{"compound": "tetragonal-phase (P4mm) PbTiO3 (001) capacitor with a SrO-ended SrRuO3(001) lower electrode and a Pd(001) upper electrode, shorted", "system": "17 cation planes thick, ending in TiO2, cubic perovskite SrRuO3 and fcc Pd strained to fit the film, abrupt single-domain model, polarized away from the top interface, planes counted from the interface that the polarization points away from", "method": "r²SCAN+rVV10", "remark": "not checked against measurements", "cation ⟨q_Bader⟩ in cation layer 7 [e]": 2.31, "cation ⟨q_Bader⟩ in cation layer 8 [e]": 1.43, "cation ⟨q_Bader⟩ in cation layer 9 [e]": 2.31, "cation ⟨q_Bader⟩ in cation layer 10 [e]": 1.43, "cation ⟨q_Bader⟩ in cation layer 11 [e]": 2.31, "cation ⟨q_Bader⟩ in cation layer 12 [e]": 1.43}
{"compound": "a shorted capacitor of wurtzite Al0.67Sc0.33N (0001) between Pt(111) electrodes", "system": "8 cation planes thick, ordered alloy with zigzag chains of the rarer cation, fcc Pt strained to fit the film, abrupt single-domain model, with Al in place of the metal of the electrode's first plane at its top interface, polarized toward the top interface, planes counted from the interface that the polarization points away from", "method": "r²SCAN+rVV10", "remark": "not checked against measurements; an electrode reconstructed", "cation ⟨q_Bader⟩ in cation layer 7 [e]": 2.23, "cation ⟨q_Bader⟩ in cation layer 8 [e]": 2.07}
{"compound": "NiAl(001)/PbZr0.5Ti0.5O3(001)/NiAl(001) capacitor (P4mm film, Ni-terminated electrodes) under short-circuit boundary conditions", "system": "17 cation planes thick, ending in (Zr,Ti)O2, ordered alloy, CsCl-type NiAl strained to fit the film, abrupt single-domain model, planes counted from the interface that the polarization points away from", "method": "r²SCAN+rVV10", "remark": "not checked against measurements", "cation ⟨q_Bader⟩ in cation layer 7 [e]": 2.46, "cation ⟨q_Bader⟩ in cation layer 8 [e]": 1.40, "cation ⟨q_Bader⟩ in cation layer 9 [e]": 2.46, "cation ⟨q_Bader⟩ in cation layer 10 [e]": 1.40, "cation ⟨q_Bader⟩ in cation layer 11 [e]": 2.46, "cation ⟨q_Bader⟩ in cation layer 12 [e]": 1.40}
{"compound": "PbZr0.5Ti0.5O3(001) thin-film capacitor (polar tetragonal P4mm phase) with TiN(001) electrodes at zero bias (short circuit)", "system": "17 cation planes thick, ending in (Zr,Ti)O2, ordered alloy, rock-salt TiN strained to fit the film, abrupt single-domain model, planes counted from the interface that the polarization points away from", "method": "r²SCAN+rVV10", "remark": "not checked against measurements; the electrode is strained by up to 5.5%", "cation ⟨q_Bader⟩ in cation layer 7 [e]": 2.46, "cation ⟨q_Bader⟩ in cation layer 8 [e]": 1.40, "cation ⟨q_Bader⟩ in cation layer 9 [e]": 2.46, "cation ⟨q_Bader⟩ in cation layer 10 [e]": 1.40, "cation ⟨q_Bader⟩ in cation layer 11 [e]": 2.46, "cation ⟨q_Bader⟩ in cation layer 12 [e]": 1.40}
{"compound": "a shorted capacitor of tetragonal (P4mm) PbTiO3 (001) between Cu(001) electrodes", "system": "16 cation planes thick, ending in TiO2 below and PbO above, fcc Cu strained to fit the film, abrupt single-domain model, polarized toward the top interface, planes counted from the interface that the polarization points away from", "method": "r²SCAN+rVV10", "remark": "not checked against measurements; the electrode is strained by up to 8.7%", "cation ⟨q_Bader⟩ in cation layer 7 [e]": 2.30, "cation ⟨q_Bader⟩ in cation layer 8 [e]": 1.43, "cation ⟨q_Bader⟩ in cation layer 9 [e]": 2.30, "cation ⟨q_Bader⟩ in cation layer 10 [e]": 1.43, "cation ⟨q_Bader⟩ in cation layer 11 [e]": 2.30, "cation ⟨q_Bader⟩ in cation layer 12 [e]": 1.43}
{"compound": "short-circuited W(110)/Pca2_1-HfO2(001)/W(110) heterostructure", "system": "8 cation planes thick, bcc W strained to fit the film, abrupt single-domain model, polarization counted from cubic fluorite, with 1 O removed for each outermost cation at its top interface, polarized away from the top interface, planes counted from the interface that the polarization points away from", "method": "r²SCAN+rVV10", "remark": "not checked against measurements", "cation ⟨q_Bader⟩ in cation layer 7 [e]": 2.65, "cation ⟨q_Bader⟩ in cation layer 8 [e]": 2.28}
{"compound": "metal-ferroelectric-metal stack of (001)-oriented Pca2_1 Hf0.5Zr0.5O2 and Si-terminated CoSi2(001) at zero bias", "system": "8 cation planes thick, ordered alloy, fluorite-type CoSi2 strained to fit the film, abrupt single-domain model, polarization counted from cubic fluorite, with 1/2 O added for each outermost cation at its top interface, polarized away from the top interface, planes counted from the interface that the polarization points away from", "method": "r²SCAN+rVV10", "remark": "not checked against measurements; the electrode is strained by up to 5.1%", "cation ⟨q_Bader⟩ in cation layer 7 [e]": 2.67, "cation ⟨q_Bader⟩ in cation layer 8 [e]": 2.34}
{"compound": "slab of hexagonal wurtzite Al0.86Sc0.14N(0001) in contact on both sides with the N-terminated surface of short-circuited WN(0001) electrodes", "system": "8 cation planes thick, ordered alloy with zigzag chains of the rarer cation, NiAs-type WN strained to fit the film, abrupt single-domain model, planes counted from the interface that the polarization points away from", "method": "r²SCAN+rVV10", "remark": "not checked against measurements; an electrode reconstructed", "cation ⟨q_Bader⟩ in cation layer 7 [e]": 2.32, "cation ⟨q_Bader⟩ in cation layer 8 [e]": 2.34}